Calculated properties

Crystal  Theory  Remark  Result
glassy HfTiAlOx (Hf:Ti:Al = 63:19:18)  r2SCAN with HSE06's shift  a learned potential made the glass  calculated Tauc gap 4.38 eV; optical constant n at 633 nm 2.100
glassy TiAlHfOx (Ti:Al:Hf = 50:30:20)  r2SCAN with HSE06's shift  a learned potential made the glass  calculated Tauc gap 4.15 eV; optical constant n at 633 nm 2.153
glassy SiZnPOx (Si:Zn:P = 62:27:11)  r2SCAN with HSE06's shift  a learned potential made the glass  calculated Tauc gap 5.00 eV; optical constant n at 633 nm 1.544
glassy ZrNbGeTeOx (Zr:Nb:Ge:Te = 69:21:5:5)  r2SCAN with HSE06's shift  a learned potential made the glass  calculated Tauc gap 4.41 eV; optical constant n at 633 nm 2.199
amorphous As37Ge17Sb15Te31  r2SCAN with HSE06's shift  a learned potential made the glass; this method failed a lab check: Tauc gap, between like materials  calculated Tauc gap 0.571 eV
amorphous Si62Al19B19 oxide  r2SCAN with HSE06's shift  a learned potential made the glass  calculated Tauc gap 7.19 eV; optical constant n at 633 nm 1.479
glassy HfSiAlOx (Hf:Si:Al = 64:25:11)  r2SCAN with HSE06's shift  a learned potential made the glass  calculated Tauc gap 5.82 eV; optical constant n at 633 nm 1.913
glassy NbLaOx (Nb:La = 71:29)  r2SCAN with HSE06's shift  a learned potential made the glass  calculated Tauc gap 4.33 eV; optical constant n at 633 nm 2.149
glassy AlYSiOx (Al:Y:Si = 52:40:8)  r2SCAN with HSE06's shift  a learned potential made the glass  calculated Tauc gap 5.87 eV; optical constant n at 633 nm 1.771
amorphous B63Ca37 oxide  r2SCAN with HSE06's shift  a learned potential made the glass  calculated Tauc gap 6.87 eV; optical constant n at 633 nm 1.627
glassy AlHfTaTiOx (Al:Hf:Ta:Ti = 40:34:14:12)  r2SCAN with HSE06's shift  a learned potential made the glass  calculated Tauc gap 4.34 eV; optical constant n at 633 nm 1.993
glassy Ge–Sb–Te (21 at.% Ge, 39 at.% Sb and 40 at.% Te)  r2SCAN with HSE06's shift  a learned potential made the glass; this method failed a lab check: Tauc gap, between like materials  calculated Tauc gap 0.314 eV
amorphous Hf40Zr35Al25 oxide  r2SCAN with HSE06's shift  a learned potential made the glass  calculated Tauc gap 5.38 eV; optical constant n at 633 nm 2.044
amorphous As16Ga10Te74  r2SCAN with HSE06's shift  a learned potential made the glass; this method failed a lab check: Tauc gap, between like materials  calculated Tauc gap 0.671 eV
amorphous Y67Lu23Si10 oxide  r2SCAN with HSE06's shift  a learned potential made the glass  calculated Tauc gap 5.40 eV; optical constant n at 633 nm 1.957
glassy SiCaOx (Si:Ca = 56:44)  r2SCAN with HSE06's shift  a learned potential made the glass  calculated Tauc gap 6.34 eV; optical constant n at 633 nm 1.601
glassy Si-B-Al-O-N (cation ratio Si:B:Al = 60:22:18, N/(N+O) = 0.41)  r2SCAN with HSE06's shift  a learned potential made the glass  calculated Tauc gap 5.22 eV; optical constant n at 633 nm 1.694
glassy Ge–Te–Se–S (15 at.% Ge, 37 at.% Te, 38 at.% Se and 10 at.% S)  r2SCAN with HSE06's shift  a learned potential made the glass; this method failed a lab check: Tauc gap, between like materials  calculated Tauc gap 1.03 eV
glassy AlGeOx (Al:Ge = 50:50)  r2SCAN with HSE06's shift  a learned potential made the glass  calculated Tauc gap 4.55 eV; optical constant n at 633 nm 1.707
glassy niobium titanium oxide (Ti/(Nb+Ti) = 0.12)  r2SCAN with HSE06's shift  a learned potential made the glass  calculated Tauc gap 4.11 eV
amorphous Al53La38Zr9 oxide  r2SCAN with HSE06's shift  a learned potential made the glass  calculated Tauc gap 5.77 eV; optical constant n at 633 nm 1.879
amorphous Al91Hf9 oxide  r2SCAN with HSE06's shift  a learned potential made the glass  calculated Tauc gap 6.01 eV; optical constant n at 633 nm 1.724
glassy YAlZrOx (Y:Al:Zr = 53:35:12)  r2SCAN with HSE06's shift  a learned potential made the glass  calculated Tauc gap 5.55 eV; optical constant n at 633 nm 1.918
glassy GaTaOx (Ga:Ta = 50:50)  r2SCAN with HSE06's shift  a learned potential made the glass  calculated Tauc gap 4.83 eV; optical constant n at 633 nm 1.974
glassy Ge–Sb–Te–Se (44 at.% Ge, 14 at.% Sb, 31 at.% Te and 11 at.% Se)  r2SCAN with HSE06's shift  a learned potential made the glass; this method failed a lab check: Tauc gap, between like materials  calculated Tauc gap 0.365 eV
glassy Zr-Hf-Sr-Al-O-N (cation ratio Zr:Hf:Sr:Al = 63:17:13:7, N/(N+O) = 0.25)  r2SCAN with HSE06's shift  a learned potential made the glass  calculated Tauc gap 3.51 eV; optical constant n at 633 nm 2.282
glassy HfNbAlOx (Hf:Nb:Al = 51:38:11)  r2SCAN with HSE06's shift  a learned potential made the glass  calculated Tauc gap 4.33 eV; optical constant n at 633 nm 2.122
glassy TaSrHfSiOx (Ta:Sr:Hf:Si = 50:27:18:5)  r2SCAN with HSE06's shift  a learned potential made the glass  calculated Tauc gap 4.97 eV; optical constant n at 633 nm 1.969
glassy Ge–Si–Se (5 at.% Ge, 35 at.% Si and 60 at.% Se)  r2SCAN with HSE06's shift  a learned potential made the glass; this method failed a lab check: Tauc gap, between like materials  calculated Tauc gap 2.30 eV
glassy TiPbHfNbOx (Ti:Pb:Hf:Nb = 43:35:12:10)  r2SCAN with HSE06's shift  a learned potential made the glass  calculated Tauc gap 3.75 eV; optical constant n at 633 nm 2.312
amorphous Si72B28 oxynitride with 24% N  r2SCAN with HSE06's shift  a learned potential made the glass  calculated Tauc gap 5.13 eV; optical constant n at 633 nm 1.557
amorphous Ge30Te53Se17  r2SCAN with HSE06's shift  a learned potential made the glass; this method failed a lab check: Tauc gap, between like materials  calculated Tauc gap 0.729 eV